First-principles data

We ran DFT-r2SCAN on an O atom (bonded to 2 In and 1 Ga; 3.87 Å from the defect) at an O vacancy (charge 0; the missing O was bonded to 2 In and 1 Ga; nearest metals In at 1.9 Å, In at 1.9 Å, Ga at 3.0 Å, In at 3.1 Å and Ga at 3.5 Å) in amorphous InGaZnO4 (remark: such values missed their lab check; a learned potential made the glass) and found that its nuclear quadrupole coupling constant C_Q of ¹⁷O is 4.91 MHz and its electric-field-gradient (EFG) asymmetry η is 0.41.